DFT results

We ran r2SCAN on HSE06 geometries on interstitial Cu complexed with a Lu atom occupying a Hf lattice site in monoclinic hafnia (P2₁/c) (charge -1, spin 1/2, about C1 symmetry, nucleus: Hf with 7 O at 2.03 to 2.28 Å, 4.31 Å from the atom with the most spin) (remark: this charge is never the stable one) and found that its local spin population from Voronoi analysis is 0.021 electrons.